Simulation summary

r²SCAN gives a Zn atom (bonded to 4 O; 3.68 Å from the defect) at an O vacancy holding one H (charge -1; as H on metal; the missing O was bonded to 2 In and 2 Ga; nearest metals Ga at 2.1 Å, In at 2.4 Å, Ga at 2.4 Å, In at 2.8 Å and In at 3.2 Å) in amorphous InGaZnO4 (cooled at 270 K/ps) (remark: such values missed their lab check; a learned potential made the glass; it may ionize in a larger cell; metals trap two of the electrons, and in HSE06 such forms are almost never as stable as charge +1; includes a lasting rearrangement of the glass) a quadrupole coupling C_Q of ⁶⁷Zn of 16.3 MHz and a field-gradient asymmetry η of 0.42. HSE06 predicts that OsTiSi in Ima2, orthorhombic (r2SCAN-relaxed structure, c < a < b) has a ballistic conductance per area (across the (111) plane) of 0.171 ×10¹⁵ S/m². optB88-vdW//rev-vdW-DF2 gives the dissociation step *P2 → 2 *P on the (110) facet of IrAl terminated by both Al and Ir (remark: not checked against measurements; an adsorbate's atoms are at most weakly bonded to each other) a reaction energy (each species adsorbed separately) of -0.04 eV. r2SCAN ΔSCF on r2SCAN+rVV10 geometries predicts that a C atom (bonded to H, 2 C and Co; one of 5 alike) of intact adsorbed CoCp2 on bare Ir(111) slab (coverage = 0.98/nm2) (remark: not checked against measurements; partly dissociated, with a bond stretched by over 18%) has a core-level C 1s binding-energy shift (relative to C bonded to 4 H in gaseous CH4, after adding the adsorbate-free surface's work function) of -1.25 eV, an initial-state part of the C 1s shift (relative to C bonded to 4 H in gaseous CH4, after adding the adsorbate-free surface's work function) of 2.78 eV and a final-state (screening) part of the C 1s shift (relative to C bonded to 4 H in gaseous CH4, after adding the adsorbate-free surface's work function) of -4.03 eV. ωB97M-V/SMD//B3LYP-D4 predicts that the aqueous reaction of HF with ZrF<sub>3</sub>-NHZr(OH)<sub>3</sub> (a model cluster for the oxidised surface of zirconium nitride) that breaks the Zr–N bond (pathway with the entering group first bound to the metal, at 1 M etchant with 3 more explicit waters) (remark: this method missed its lab check; the change with temperature is unreliable; the metal has fewer neighbors than in many solids, so may react far more easily than its film; the metal may hold too few waters; ωB97M-V's barriers on metals are below measured ones; forms with a further bridge, which can be much lower, were left out) has a Gibbs energy barrier at 80 °C (largest rise from the reactants or any minimum reached first) of 61.0 kJ/mol and a log10 of the Eyring rate per bond in s⁻¹ (80 °C, 1 mol/L of etchant) of 3.8. r2SCAN-D4//ωB97X-D3(BJ) gives the gas-phase ion-pair formation e⁻ + RhCp(CO)2 → RhCp(CO)⁻ + CO⁺ + e⁻ (remark: not checked against measurements) a thermochemical threshold energy at 0 K of 14.81 eV. r²SCAN gives CaNi2Si2 in I4/mmm (remark: not checked against measurements) a squared Drude plasma energy (along a) of 30.5 eV² and a squared Drude plasma energy (along c) of 29.8 eV². r2SCAN+rVV10 predicts that the ligand transfer O* + SF4 → O-SF3* + F*, which hands F to a top Al atom (originally bonded to 3 O) on adsorbate-free amorphous Al<sub>2</sub>O<sub>3</sub> (cell area 1.11 nm²) (remark: not checked against measurements; a ligand has nearly transferred in the adsorbed state; one patch of a glass that a learned potential made) has an adsorption energy before reaction (negative if bound) of -1.25 eV. ωB97X-D3(BJ) gives the initial complex of AlH(CH<sub>3</sub>)<sub>2</sub> with SiH<sub>2</sub>I<sub>2</sub> on the gas-phase ligand-exchange pathway to Al(CH<sub>3</sub>)<sub>2</sub>I + SiH<sub>3</sub>I (singlet state) a Al-H distance (bond that the reaction breaks) of 1.61 Å, a Al-H Mayer bond order (bond that the reaction breaks) of 0.83, a Si-I distance (bond that the reaction breaks) of 2.45 Å, a Si-I Mayer bond order (bond that the reaction breaks) of 1.03, a Al-I distance (bond that the reaction forms) of 2.84 Å and a Al-I Mayer bond order (bond that the reaction forms) of 0.32. r2SCAN+rVV10//rev-vdW-DF2 gives Al(C2H5)F2 adsorbed on Al/Co-terminated CoAl(110) (remark: the same calculation in rev-vdW-DF2 missed its lab check on binding energies; the slab's lower magnetic state isn't used) a harmonic free energy of adsorption at 10 Pa (200 °C) of -0.57 eV, a harmonic free energy of adsorption at 10 Pa (300 °C) of -0.29 eV and a harmonic free energy of adsorption at 10 Pa (400 °C) of -0.01 eV. transition-state theory on r2SCAN+rVV10 predicts that the reaction Ge-H* + SiH2Cl2 → Ge-Cl* + SiH3Cl on Si0.5Ge0.5(100)-(2×1), with one H on each dimer atom (1.22 nm² cell, gas at 10 Pa) (remark: this method missed its lab check on sticking probabilities; one random arrangement of the alloy) has a log10 of the net rate per site in s⁻¹, ignoring competing reactions (150 °C) of -12.9, a log10 of the net rate per site in s⁻¹, ignoring competing reactions (250 °C) of -10.3, a log10 of the net rate per site in s⁻¹, ignoring competing reactions (350 °C) of -8.5 and a log10 of the net rate per site in s⁻¹, ignoring competing reactions (450 °C) of -7.2. r²SCAN predicts that an In atom (neighbours O at 2.15, 2.17, 2.17, 2.19, 2.20 and 2.26 Å; nearest metal Ga at 3.02 Å; 5.28 Å from the defect) at an O vacancy (charge +1; the missing O was bonded to 3 In; nearest metals In at 1.7 Å, In at 2.1 Å, In at 2.7 Å, In at 3.0 Å and In at 3.5 Å) in amorphous indium gallium zinc oxide with an atomic ratio of In:Ga:Zn = 10:1:1 (remark: a learned potential made the glass; the structure isn't a minimum in HSE06; this form is never the stable one in HSE06) has a net s spin on the atom (in its PAW sphere) of 0.001 electrons, a net p spin on the atom (in its PAW sphere) of 0.001 electrons and a net d spin on the atom (in its PAW sphere) of 0.001 electrons. HSE06 predicts that a Cr interstitial in rutile (TiO<sub>2</sub>) (remark: a lower state may be missing; less sure for a partly filled d or f shell; the host's gap is unsure; this method missed its lab check) has a transition level above valence band (+4/+3) of 1.23 eV, a transition level below conduction band (+4/+3) of 2.18 eV, a transition level above valence band (+3/+1) of 3.25 eV, a transition level below conduction band (+3/+1) of 0.16 eV, a transition level above valence band (+1/0) of 3.29 eV and a transition level below conduction band (+1/0) of 0.12 eV. r²SCAN predicts that the Σ41 (443)[1-10] symmetric tilt grain boundary in diamond-cubic Si (remark: from thin grains and few k-points, so it can be tenths of an eV off; the cell has a built-in field) has a highest occupied level relative to the bulk valence band maximum of -0.05 eV and a lowest empty level relative to the bulk conduction band minimum of -0.03 eV. detailed balance with unit sticking on optB88-vdW//rev-vdW-DF2 gives Al(CH<sub>2</sub>CHCH<sub>2</sub>)(N(CH<sub>3</sub>)<sub>2</sub>)2 on the Al/Rh-terminated RhAl(110) surface (remark: the same calculation in rev-vdW-DF2 missed its lab check on binding energies) a log10 of the desorption rate constant in s⁻¹ (200 °C) of -12.6, a log10 of the desorption rate constant in s⁻¹ (300 °C) of -6.6 and a log10 of the desorption rate constant in s⁻¹ (400 °C) of -2.5. r²SCAN gives a Ga atom (neighbours O at 1.86, 1.89, 1.98 and 2.03 Å; H at 1.69 Å; nearest metal Ga at 2.96 Å; 1.69 Å from the defect) at an O vacancy holding one H (charge +1; as H on metal; the missing O was bonded to 1 In and 3 Ga; nearest metals Ga at 2.0 Å, In at 2.3 Å, Ga at 2.4 Å, Ga at 2.9 Å and In at 3.6 Å) in indium gallium oxide (amorphous, 1 In per 5 Ga) (remark: such values missed their lab check; a learned potential made the glass) a quadrupole coupling C_Q of ⁷¹Ga of -9.6 MHz and a field-gradient asymmetry η of 0.44. HISS predicts that La-site Zn in hexagonal La<sub>2</sub>O<sub>3</sub> in P-3m1, trigonal (net spin moment: 2 μB for charge +1, 1 μB for charge 0) (remark: the same atoms are lower as another defect; such values missed their lab check) has a vertical emission energy if radiative (electron capture at charge +1) of 3.46 eV and a vertical photoionization energy (electron release from charge 0) of 5.81 eV. HSE06 predicts that N on C's site next to a vacancy of C in C in Fd-3m (charge -1, spin 1, about C3v symmetry, nucleus: C with 3 C at 1.49 to 1.50 Å, with the most spin, mean of 3 alike) has a principal ¹³C hyperfine value (smallest in size) of 109 MHz, a principal ¹³C hyperfine value (middle in size) of 109 MHz, a principal ¹³C hyperfine value (largest in size) of 193 MHz and a core-polarization part of the isotropic ¹³C hyperfine coupling of -30.8 MHz. r²SCAN gives wurtzite Al<sub>0.75</sub>Sc<sub>0.25</sub>N co-doped with Ca (4.17% of cation sites) and Hf (4.17% of cation sites) (zero stress, one Al<sub>32</sub>Sc<sub>12</sub>Hf<sub>2</sub>Ca<sub>2</sub>N<sub>48</sub> special quasirandom structure (SQS)) (remark: the same calculation in r2SCAN+rVV10 missed its lab check) an electromechanical coupling kt² of 15.9 %. ωB97X-D3(BJ) gives gaseous RhHClI(CO) a dipole moment of 1.26 D. HSE06 ΔSCF on r2SCAN geometries gives an O self-interstitial in α-quartz SiO<sub>2</sub> in P3<sub>2</sub>21, trigonal (charge -2, atom: O with 2 Si at 1.67 to 1.75 Å, part of the defect) (remark: such values missed their lab check) a core-level O 1s binding-energy shift (relative to the perfect crystal) of -4.56 eV. transition-state theory on optB88-vdW//r2SCAN+rVV10 predicts that the reaction RuO4 → RuO3* + O* at a full inhibitor layer of butanoic acid (bound by nPrCOOH → C4H7O2* + ½ H2; 6.1 per nm²), less one molecule per cell, on Cu(111) (clean surface) (supercell area 1.48 nm², p<sub>gas</sub> = 10 Pa) (remark: not checked against measurements; from a constrained structure, not a true saddle; the adsorbed precursor is ionized, so this holds only at about one per cell; the inhibitors move aside, over an unknown barrier; the rate leaves out the wait in a deeper state, so may be far too fast; the top may be a constrained point on the way into the layer; with estimated vibrations) has a log10 of the net rate per site in s⁻¹, ignoring competing reactions (150 °C) of 4.3, a log10 of the net rate per site in s⁻¹, ignoring competing reactions (250 °C) of 4.2 and a log10 of the net rate per site in s⁻¹, ignoring competing reactions (350 °C) of 2.5. HISS predicts that F on O's site in amorphous In-Ga-Zn oxide (In:Ga:Zn = 2:2:1) (at an O site originally bonded to Ga at 1.79 Å, In at 2.10 Å, In at 2.12 Å) (remark: a learned potential made the glass; not checked against measurements; one site in one model) has a transition level below conduction band (+1/-1) of -0.32 eV. rev-vdW-DF2//r2SCAN+rVV10 gives rearranged clean β-Ga<sub>2</sub>O<sub>3</sub>(010) following O → 2 Br substitution at 5.1 sites/nm² (cell area 1.37 nm²) (remark: a rebuilt layer, which a real surface needn't reach) a shift of the vacuum level from the unmodified surface (against the potential deep in the slab) of -0.02 eV. HSE06 on r2SCAN geometries gives the four-layer cubic inclusion on (0001) in SiC in P6<sub>3</sub>mc, hexagonal (two interfaces together, periodic repeat of 55 Å) (remark: not checked against measurements) a calculated band gap narrowing of 0.774 eV, a valence band edge relative to the perfect crystal's of 0.104 eV, a conduction band edge relative to the perfect crystal's of -0.670 eV and a calculated band gap without the fault of 3.160 eV. r2SCAN ΔSCF on r2SCAN+rVV10 geometries predicts that a C atom (in C5HF6O2; bonded to O and 2 C; one of 2 alike) of reacted hexafluoroacetylacetone (enol) (split into C5HF6O2 (on Hf) and H (on O)) on hydroxylated monoclinic HfO<sub>2</sub>(-111) surface (2.3 terminal OH/nm², 2.3 bridging OH/nm²) (coverage = 0.76/nm2) (remark: not checked against measurements; other products may be lower) has an initial-state part of the C 1s shift (relative to C bonded to O and 2 C in gaseous Hhfac, 1.23, 1.43 and 1.54 Å from its heavy neighbours) of -0.14 eV. r2SCAN+rVV10 predicts that Ge-alloyed polar Pca2₁ ZrO<sub>2</sub> with Ge on 6.25% of cation sites ((111) film, +2% biaxial strain, Zr<sub>30</sub>Ge<sub>2</sub>O<sub>64</sub> SQS cell, single domain, axis 1 = long axis, axis 3 ∥ P (fluorite reference)) (remark: not checked against measurements; the polar phase is strongly distorted) has an elastic constant C44 of 72 GPa, an elastic constant C55 of 25 GPa and an elastic constant C66 of 75 GPa. HSE06 on r2SCAN+rVV10 geometries gives antipolar orthorhombic (Pbca) ZrO2 with Gd on 6.25% of the cation sites and Ta on 6.25% of the cation sites (stress-free, one quasi-random Zr28Gd2Ta2O64 cell) (remark: not checked against measurements; 4f levels left out) a highest filled level relative to the polar Pca21 phase's (aligned at the anions) of -0.11 eV and a lowest empty level relative to the polar Pca21 phase's (aligned at the anions) of -0.16 eV. rev-vdW-DF2 gives CCCHCCC adsorbed on the Mo(321) surface a shortest bond from adsorbate C to surface Mo of 2.00 Å, a longest C-C bond length within the adsorbate of 1.44 Å and a C-H bond length within the adsorbate of 1.10 Å. r²SCAN predicts that Pbca-phase ZrO<sub>2</sub>:Si (Si on 3.12% of cation sites) containing uncompensated vacancies on 1.56% of O sites (zero stress, one Zr<sub>31</sub>SiO<sub>63</sub> special quasirandom structure (SQS)) (remark: not checked against measurements) has a shortest edge of the pseudocubic cell of 5.040 Å, a middle edge of the pseudocubic cell of 5.109 Å and a longest edge of the pseudocubic cell of 5.276 Å. ωB97M-V/SMD//B3LYP-D4 predicts that the second transition state in the aqueous oxidation of the Si-Ge bond of Si(OSiH3)3-GeH3 (a cluster model of SiGe under its native oxide) by H2O2 (3 further explicit waters, etchant at 1 mol/L, multistep oxidation; at this point: Ge-O forms, Si-Ge breaks, O-O breaks and 2 H transfers) has a Si-Ge Wiberg bond order (bond to the leaving group) of 0.74, an intrinsic atomic orbital charge on the central Si of 1.58 e and an intrinsic atomic orbital charge on the leaving Ge of 0.09 e. HSE06 on r2SCAN geometries gives an In atom (bonded to 5 O; 3.57 Å from the defect) at an O vacancy holding one H (charge +1; as H on metal; the missing O was bonded to 2 In, 1 Ga and 1 Zn; nearest metals Zn at 2.0 Å, In at 2.1 Å, Ga at 2.3 Å, In at 2.5 Å and Zn at 3.2 Å) in amorphous indium gallium zinc oxide with an atomic ratio of In:Ga:Zn = 3:1:2 (remark: such values missed their lab check, which had only other elements; a learned potential made the glass) a quadrupole coupling C_Q of ¹¹⁵In of -248 MHz.